DFT results

Al3Pd2PtZr3 (P31m, no. 157) | r2SCAN+rVV10 | near-Fermi-level density of states (DOS, window half-width ≈ 0.4 eV): 0.636 states/eV per atom
La2CoCuO6 (R-3) | DFT-PBEsol | near-Fermi-level density of states (DOS, window half-width ≈ 0.4 eV): 0.534 states/eV per atom | electron spin polarization in an energy window around EF: -74.52 % | maximum local spin moment: 0.861 Bohr magnetons
TaSn2 (I4/mcm) | HSE12 | near-Fermi-level density of states (DOS, window half-width ≈ 0.4 eV): 0.427 states/eV per atom
Be2Ru (P63/mmc, no. 194) | LAK | near-Fermi-level density of states (DOS, window half-width ≈ 0.4 eV): 0.600 states/eV per atom
Pd4Sb4Sr3 (Pmmm, no. 47), neutral Sb-on-Pd antisite defect (SbPd) (site 2 of 3), 33-atom cell | r2SCAN+SOC | near-Fermi-level density of states (DOS, window half-width ≈ 0.4 eV): 0.352 states/eV per atom
Nb2SnTi (P42/mmc, no. 131), neutral Sn-on-Nb antisite defect (SnNb), 32-atom cell | DFT-HSE06 (remark: doubtful: the average over energy may be far from the value at the Fermi level itself, and can even change the other way) | near-Fermi-level density of states (DOS, window half-width ≈ 0.4 eV): 0.783 states/eV per atom
CGaZr2 (R-3m, no. 166) | DFT-r2SCAN | near-Fermi-level density of states (DOS, window half-width ≈ 0.4 eV): 0.335 states/eV per atom
Ta (Im-3m, no. 229), Y on a lattice site (YTa), 3.12% Y | DFT-HSE06 | near-Fermi-level density of states (DOS, window half-width ≈ 0.4 eV): 1.073 states/eV per atom
Sc2Pd5Au5 (C2/m) | WC | near-Fermi-level density of states (DOS, window half-width ≈ 0.4 eV): 0.321 states/eV per atom
AgIr3Sn4Sr2 (P-4m2, no. 115), neutral Ag-on-Sn antisite defect (AgSn) (site 1 of 3), 30-atom cell | rev-vdW-DF2 | near-Fermi-level density of states (DOS, window half-width ≈ 0.4 eV): 0.601 states/eV per atom
Ga2In4LaPd (P4/mmm, no. 123), Cd replacing In (CdIn), 1 in 16 | DFT-HSE06 | near-Fermi-level density of states (DOS, window half-width ≈ 0.4 eV): 0.246 states/eV per atom
Ta2NbMoB4 (Amm2), neutral B vacancy (site 3 of 3), 24-atom cell | DFT-HSE06 | near-Fermi-level density of states (DOS, window half-width ≈ 0.4 eV): 0.214 states/eV per atom
BaIrO6Sc (P312, no. 149), neutral Ba interstitial (Ba_i), 27-atom cell | DFT-PBEsol | near-Fermi-level density of states (DOS, window half-width ≈ 0.4 eV): 0.395 states/eV per atom | electron spin polarization in an energy window around EF: 50.32 % | net spin magnetization integrated over the cell: 7.985 Bohr magnetons | maximum local spin moment: 1.109 Bohr magnetons
Fe6Ga6Mn (Immm, no. 71) | HISS | near-Fermi-level density of states (DOS, window half-width ≈ 0.4 eV): 0.231 states/eV per atom | electron spin polarization in an energy window around EF: -36.42 % | maximum local spin moment: 4.250 Bohr magnetons
MgGa12 (Im-3), neutral Mg-on-Ga antisite, 26-atom cell | DFT-r2SCAN | near-Fermi-level density of states (DOS, window half-width ≈ 0.4 eV): 0.326 states/eV per atom
C3Ru2Ta2 (P-1, no. 2) | DFT-HSE06 | near-Fermi-level density of states (DOS, window half-width ≈ 0.4 eV): 0.265 states/eV per atom